Simulation summary

With B3LYP-D4/C-PCM with no outer waters, we obtain for aqueous [Mg(C2O4)(OH)(H2O)3]⁻ (octahedral, singlet, ligand bound by 2 carboxyl O; ligand, in any protonation state: oxalate) a shortest bond length from Mg to the ligand's carboxyl O of 2.059 Å, a longest bond length from Mg to the ligand's carboxyl O of 2.071 Å, a bond length from Mg to hydroxide of 1.987 Å, a shortest bond length from Mg to water of 2.120 Å and a longest bond length from Mg to water of 2.247 Å.